First-principles data

Formula, Space group, Case, Functional, Calculated VBM–CBM gap [eV]
Ga5AlAs6, P3m1, -1.6% uniaxial strain along [1-100], HSE06@PBE, 0.95